Simulation summary

Within PBEsol on HSE06 geometries, a vacancy on the Ga sublattice paired with F at an interstitial site in gallium nitride GaN (charge -1, spin 1/2, about C1 symmetry, nucleus: Ga with 4 N at 1.94 to 1.95 Å, 4.69 Å from the atom with the most spin) is found to have a ⁶⁹Ga quadrupolar coupling constant C_Q of 2.77 MHz and a Voronoi spin population of the atom of 0.003 electrons.